Compound & Symmetry & Method & Direct absorption edge (α = 1 μm⁻¹) [eV] & Theoretical E_onset − E_g [eV] & Direct absorption edge (α = 10 μm⁻¹) [eV] & Direct absorption coefficient at 589 nm [per μm] & Ideal PCE at 0.5 μm absorber thickness (direct transitions only) [%] \\
\hline
trigonal lithium cadmium molybdenum fluoride (LiCdMoF₆) & P3̄1c, trigonal & r2SCAN+U shifted to the HSE06 gap & 4.51 & 1.11 & 7.30 & 0.00 & 0.2 \\
monoclinic rubidium strontium cadmium bromide (Rb₂SrCdBr₆) & P2₁/c, monoclinic & r2SCAN+rVV10 shifted to the HSE06 gap & 4.81 & 0.13 & 5.16 & 0.00 & 0.0 \\
C20H24N2O10 & P-1 & r2SCAN+rVV10 shifted to the HSE06 gap & 3.55 & 0.47 & 3.55 & 0.00 & 0.9 \\
colquiriite-type LiCaCrF₆ & - & r2SCAN+U shifted to the HSE06 gap & 6.14 & 0.09 & 8.54 & 0.00 & 0.0 \\
tetragonal thallium manganese fluoride (Tl₂MnF₅) & P4/mmm, tetragonal & r2SCAN+U shifted to the HSE06 gap & 5.06 & 1.31 & 6.52 & 0.00 & 0.0 \\
orthorhombic potassium tantalum tungsten oxide (KTaWO₆) & Ima2, orthorhombic & r2SCAN shifted to the HSE06 gap & 5.04 & 0.28 & 5.15 & 0.00 & 0.0 \\
orthorhombic KVPO₄·H₂O & Pmn2₁, orthorhombic & r2SCAN+U shifted to the HSE06 gap & 4.70 & 1.00 & 7.84 & 0.00 & 0.0 \\
K2Ce2CoO6 & C2/m & r2SCAN+U shifted to the HSE06 gap & 3.68 & 0.18 & 4.36 & 0.00 & 0.5 \\
BiTa7O19 & P6322 & r2SCAN shifted to the HSE06 gap with spin–orbit coupling & 4.10 & 0.01 & 4.21 & 0.00 & 0.0 \\
Ca3(SeO3)2Cl2 & C2 & r2SCAN shifted to the HSE06 gap & 5.59 & 0.06 & 6.40 & 0.00 & 0.0 \\
triclinic Ba₃P₄O₁₃ & P1̄, triclinic & r2SCAN shifted to the HSE06 gap & 7.89 & 0.77 & 8.62 & 0.00 & 0.0 \\
orthorhombic C₉H₁₂N₄S₂ & Fdd2, orthorhombic & r2SCAN+rVV10 shifted to the HSE06 gap & 4.34 & 0.16 & 4.43 & 0.00 & 0.0 \\
trigonal potassium barium scandium chloride (KBaScCl₆) & P3̄1c, trigonal & r2SCAN+rVV10 shifted to the HSE06 gap & 5.65 & 0.04 & 5.70 & 0.00 & 0.0 \\
monoclinic Mn(SeO₄)₂ & C2/m, monoclinic & r2SCAN+rVV10 shifted to the HSE06 gap & 3.56 & 0.04 & 3.66 & 0.00 & 1.0 \\
monoclinic BiSbF₈ & P2₁/m, monoclinic & r2SCAN+rVV10 shifted to the HSE06 gap & 5.62 & 0.43 & 6.19 & 0.00 & 0.0 \\
trigonal radium hafnium tin oxide (Ra₃HfSn₂O₉) & P3̄m1, trigonal & r2SCAN shifted to the HSE06 gap & 4.07 & 0.17 & 5.05 & 0.00 & 0.0 \\
orthorhombic I₂BrCl & Cmc2₁, orthorhombic & r2SCAN+rVV10 shifted to the HSE06 gap & 2.86 & 0.24 & 3.02 & 0.00 & 5.8 \\
orthorhombic strontium hafnium oxide (Sr₂HfO₄) & Pbam, orthorhombic & r2SCAN shifted to the HSE06 gap & 5.29 & 0.29 & 6.26 & 0.00 & 0.0 \\
demartinite (K₂SiF₆) & - & r2SCAN shifted to the HSE06 gap & 10.59 & 0.62 & 11.04 & 0.00 & 0.0 \\
tetragonal Sr₄Se₃S & P4/mmm, tetragonal & r2SCAN+rVV10 shifted to the HSE06 gap & 3.65 & 0.55 & 3.85 & 0.00 & 0.8 \\
orthorhombic GaCl₂F & Pnna, orthorhombic & r2SCAN+rVV10 shifted to the HSE06 gap & 5.54 & 0.17 & 6.44 & 0.00 & 0.0 \\
tetragonal lithium thallium palladium fluoride (LiTlPdF₆) & P4₂nm, tetragonal & r2SCAN shifted to the HSE06 gap & 3.62 & 0.31 & 3.70 & 0.00 & 1.0 \\
monoclinic barium strontium manganese chloride (BaSr₂MnCl₈) & P2/m, monoclinic & r2SCAN+U+rVV10 shifted to the HSE06 gap & 6.05 & 0.70 & 6.71 & 0.00 & 0.0 \\
tetragonal sodium gallium sulfide (NaGaS₂) & I4̄2d, tetragonal & r2SCAN shifted to the HSE06 gap & 3.90 & 0.10 & 4.71 & 0.00 & 0.1 \\